| crystal | symmetry | theory | remark | energy relative to the composition-weighted average of Hf2Zr2S5Te3 and Hf2Zr2Se5Te3 in their Pm forms [meV/atom] |
|---|---|---|---|---|
| Hf2Zr2Se3S2Te3 | Pm | r²SCAN+D3(BJ)-ATM | doubtful: the cell and its end members may not have kept one structure | 1.256 |